Computed values

| compound | space group | experiment | theory | result |
|---|---|---|---|---|
| Ba2Sr2Ga3 | C2/m | - | r²SCAN | states at the Fermi level 0.69 per eV per atom |
| Zr3TaTe8 | R-3m | - | r²SCAN+rVV10 | permittivity at 633 nm (ε1) 1.8; permittivity at 633 nm (ε2) 5.0 |
| Ti6MoBi2 | P-62m | - | r²SCAN | states at Fermi level with spin-orbit coupling 0.76 per eV per atom |
| SnGe2TeSe2 | Cmc2_1 | - | r²SCAN+rVV10 shifted to the HSE06 gap | theoretical onset above band gap 0.07 eV; onset of direct absorption at 10 per μm 0.99 eV; direct absorption at 589 nm 98 per μm; efficiency of an ideal solar cell 0.5 μm thick by direct absorption 24.1 % |
| Ba2Zn5Ge3 | Ibam | - | r²SCAN | resistivity times mean free path along worst axis 37.2 ×10⁻¹⁶ Ω m² |
| TlCrAsO6 | C2 | - | r²SCAN shifted to the HSE06 gap | theoretical onset above band gap 0.00 eV; onset of direct absorption at 10 per μm 2.26 eV; direct absorption at 589 nm 7.1 per μm; efficiency of an ideal solar cell 0.5 μm thick by direct absorption 23.3 % |
| Na4Zr2Ge3O12 | R-3c | - | r²SCAN | distance to the next valence band 0.03 eV |
| Pt3Ge4 | C2/m | - | r²SCAN | elastic constant (C11) 183 GPa; elastic constant (C12) 95.0 GPa; elastic constant (C13) 91.3 GPa; elastic constant (C22) 159 GPa; elastic constant (C23) 132 GPa; elastic constant (C33) 189 GPa |
| In4BiTe2 | I4_1/amd | - | r²SCAN+rVV10 | states at the Fermi level per eV per atom of its element (In 5s) 0.21; states at the Fermi level per eV per atom of its element (In 5p) 0.24; states at the Fermi level per eV per atom of its element (Bi 6s) 0.062; states at the Fermi level per eV per atom of its element (Bi 6p) 0.49; states at the Fermi level per eV per atom of its element (Te 5s) 0.028; states at the Fermi level per eV per atom of its element (Te 5p) 0.25 |
| La2Rh4Sb3 | Cmce | - | r²SCAN | interband ε2 (0.5 eV) 56; interband ε2 (0.75 eV) 37; interband ε2 (1 eV) 29; interband ε2 (1.25 eV) 28; interband ε2 (1.5 eV) 22; interband ε2 (2 eV) 18 |
| CaLaIrGa | Amm2 | - | r²SCAN | interband ε2 (0.5 eV) 55; interband ε2 (0.75 eV) 44; interband ε2 (1 eV) 37; interband ε2 (1.25 eV) 29; interband ε2 (1.5 eV) 23; interband ε2 (2 eV) 20 |
| Ba4Nb4O11 | P4/mmm | - | r²SCAN | energy of formation -2.9 eV per atom |
| PdCuGa4 | I4/mcm | - | r²SCAN | reflectance (450 nm) 59 %; reflectance (550 nm) 70 %; reflectance (633 nm) 72 %; reflectance (650 nm) 73 % |
| GdPd2Si2 | I4/mmm | - | r²SCAN | largest spin moment within a sphere 7.11 μB |
| Sc5Pd6Al | Immm | - | r²SCAN | interband ε2 (0.5 eV) 103; interband ε2 (0.75 eV) 35; interband ε2 (1 eV) 18; interband ε2 (1.25 eV) 9.9; interband ε2 (1.5 eV) 6.8; interband ε2 (2 eV) 5.5 |
| potassium hexafluorophosphate | R-3 | KPF6 (phase not stated): bulk modulus = 15 GPa; KPF6 (α, cubic, Pa-3): density = 2.591 g/cm³ | r²SCAN | shear modulus 11.2 GPa; Young's modulus 28.7 GPa; Poisson ratio 0.28; density 2.95 g/cm³; hydrostatic bulk modulus 21.7 GPa; universal anisotropy index 1.1 |
| RbTlV2O6 | C2/c | - | r²SCAN | mean Bader basin volume (Rb) 24.9 Å³; mean Bader basin volume (Tl) 30.4 Å³; mean Bader basin volume (V) 7.9 Å³; mean Bader basin volume (O) 18.6 Å³ |
| HfNbO4 | I4_1md | - | r²SCAN | elastic constant (C11) 464 GPa; elastic constant (C12) 35.5 GPa; elastic constant (C13) 186 GPa; elastic constant (C33) 338 GPa; elastic constant (C44) 80.4 GPa; elastic constant (C66) 41.3 GPa |
| Tl2InBr3 | R-3c | - | r²SCAN+rVV10 | mean Bader charge (Tl) 0.66 e; mean Bader charge (In) 0.72 e; mean Bader charge (Br) -0.68 e |
| K3TlBr4 | I4/mmm | - | r²SCAN+rVV10 | energy above hull 7 meV/atom; cohesive energy 3.10 eV/atom; density 3.78 g/cm³; formation energy with spin-orbit coupling -1.693 eV/atom |
| Cs2SrPaSe4 | P2/m | - | r²SCAN+rVV10 | mean Bader basin volume (Cs) 39.0 Å³; mean Bader basin volume (Sr) 19.6 Å³; mean Bader basin volume (Pa) 22.2 Å³; mean Bader basin volume (Se) 40.0 Å³ |
| Ba2Pd4ZnAs3 | P-4m2 | - | r²SCAN | states at the Fermi level per eV per atom of its element (Ba 5d) 0.48; states at the Fermi level per eV per atom of its element (Pd 4d) 0.42; states at the Fermi level per eV per atom of its element (Zn 3d) 0.006; states at the Fermi level per eV per atom of its element (As 4s) 0.031; states at the Fermi level per eV per atom of its element (As 4p) 0.65 |
| LaBiO2S | P3m1 | - | r²SCAN | distance to the next valence band 0.37 eV |
| Ta7Cr6 | R-3m | - | r²SCAN | volume 15 Å³ per atom |